According to r²SCAN, a neutral As vacancy defect (VAs) (site 2 of 3) in In4Ga4As3Sb5 in Pmm2 (32-atom host supercell) has an average outward breathing displacement of the defect's nearest neighbours of -0.245 Å and a maximum atomic displacement in the host lattice of 0.574 Å.
At the PBEsol level, a substitutional In impurity at the B site (InB) in BN in F-43m (on 1 of 27 sublattice sites) shows a substitutional energy of 10.1 eV.